CCSD(T)//ωB97X-D3(BJ) gives the gas-phase ion-pair formation e⁻ + Al(CH2tBu)Cl2 → Al(CH2tBu)Cl⁺ + Cl⁻ + e⁻ (remark: not checked against measurements) a thermochemical threshold at 0 K of 7.99 eV.

ωB97M-V//ωB97X-D3(BJ) gives the gas-phase dissociative electron attachment e⁻ + Ti(NMe2)3(OSiH3) → Ti(NMe2)2(OSiH3) + NMe2⁻ (remark: not checked against measurements) a thermochemical threshold at 0 K of 2.73 eV.

PBE0-D3(BJ)//ωB97X-D3(BJ) predicts that the gas-phase ion-pair formation e⁻ + PdCp2 → PdCp⁺ + Cp⁻ + e⁻ (remark: not checked against measurements; a ground state's spin is unsure) has a thermochemical threshold at 0 K of 7.59 eV.

r2SCAN-D4//ωB97X-D3(BJ) gives the gas-phase ion-pair formation e⁻ + VO(OEt)3 → VO(OEt)2⁻ + OEt⁺ (rearranged) + e⁻ (remark: not checked against measurements) a thermochemical threshold at 0 K of 9.29 eV.

ωB97M-V//ωB97X-D3(BJ) gives the gas-phase dissociative ionization e⁻ + WHEt5 → WEt5⁺ + H + 2 e⁻ (remark: not checked against measurements) a thermochemical threshold at 0 K of 8.23 eV.

PBE0-D3(BJ)//ωB97X-D3(BJ) predicts that the gas-phase dissociative electron attachment e⁻ + Ti(SiH3)(NMe2)3 → Ti(SiH3)(NMe2)2 + NMe2⁻ (remark: not checked against measurements) has a thermochemical threshold at 0 K of 3.06 eV.

ωB97M-V//ωB97X-D3(BJ) predicts that the gas-phase dissociative ionization e⁻ + Sn(hmds)(OH) → Sn(hmds)⁺ + OH + 2 e⁻ (hmds: bis(trimethylsilyl)amido) (remark: not checked against measurements) has a thermochemical threshold at 0 K of 9.73 eV.

PBE0-D3(BJ)//ωB97X-D3(BJ) predicts that the gas-phase dissociative electron attachment e⁻ + SbMe2(OiPr) → SbMe2⁻ + OiPr (remark: not checked against measurements) has a thermochemical threshold at 0 K of 2.09 eV.

B2GP-PLYP-D3(BJ)//ωB97X-D3(BJ) gives the gas-phase dissociative ionization e⁻ + Ti(NMe2)(OH)2 → Ti(OH)2 + NMe2⁺ (rearranged) + 2 e⁻ (remark: not checked against measurements) a thermochemical threshold at 0 K of 9.27 eV.

ωB97M-V//ωB97X-D3(BJ) gives the gas-phase ion-pair formation e⁻ + ZrCl2(NMe2)2 → ZrCl2(NMe2)⁻ + NMe2⁺ (rearranged) + e⁻ (remark: not checked against measurements) a thermochemical threshold at 0 K of 8.71 eV.

PBE0-D3(BJ)//ωB97X-D3(BJ) gives the gas-phase dissociative ionization e⁻ + W(CO)5(NMe3) → W(CO)4(NMe3)⁺ (rearranged) + CO + 2 e⁻ (remark: not checked against measurements) a thermochemical threshold at 0 K of 8.94 eV.

r2SCAN-D4//ωB97X-D3(BJ) gives the gas-phase dissociative ionization e⁻ + Se(NHMe)(NEtMe) → Se(NHMe) + NEtMe⁺ (rearranged) + 2 e⁻ (remark: not checked against measurements) a thermochemical threshold at 0 K of 6.96 eV.